rVV10 gives TiCr2S6 [C2/m] an electronic DOS in a window of about ±0.2 eV centered on the Fermi energy of 0.473 states/eV per atom, a degree of spin polarisation around E_F of 67.17 % and a largest on-site spin moment of 2.267 μB.

DFT (r2SCAN) gives Cu5Zn4In [P4/mmm] (-1.6% uniaxial strain along [110]) an electronic DOS in a window of about ±0.2 eV centered on the Fermi energy of 0.217 states/eV per atom, a strain energy per atom of 1.463 meV atom⁻¹ and a uniaxial stress σ (positive in tension) of -2.224 GPa.